| compound | space group | functional | remark | result |
|---|---|---|---|---|
| KScGeBr6 | P-31c | HSE06 | - | calculated E<sub>g</sub>^dir 3.83 eV; calculated band gap with SOC 3.79 eV |
| Cs<sub>6</sub>AuH<sub>5</sub> | #12 | r2SCAN+rVV10 | - | calculated E<sub>g</sub>^dir 2.29 eV; calculated band gap with SOC 2.24 eV |
| sodium hexafluoroplatinate | #150 | HSE06 | - | calculated E<sub>g</sub>^dir 5.06 eV; calculated band gap with SOC 4.82 eV; calculated minimum direct band gap with spin-orbit coupling 4.82 eV |
| NaLiPbF<sub>6</sub> | #163 | HSE06 | - | calculated E<sub>g</sub>^dir 5.63 eV; calculated band gap with SOC 5.60 eV; calculated minimum direct band gap with spin-orbit coupling 5.63 eV |
| Na<sub>2</sub>NiMnO<sub>4</sub> | #10 | HSE06 | - | calculated E<sub>g</sub>^dir 2.63 eV |
| Rb<sub>2</sub>KNaI<sub>4</sub> | #10 | HSE06 | - | calculated E<sub>g</sub>^dir 4.77 eV; calculated band gap with SOC 4.42 eV; calculated minimum direct band gap with spin-orbit coupling 4.42 eV |
| RbBeScTe3 | Cmcm | HSE06 | - | calculated E<sub>g</sub>^dir 1.70 eV; calculated band gap with SOC 1.39 eV; calculated minimum direct band gap with spin-orbit coupling 1.47 eV |
| SmErS<sub>2</sub>Br<sub>2</sub> | #25 | HSE06 | 4f levels left out | calculated E<sub>g</sub>^dir 3.69 eV |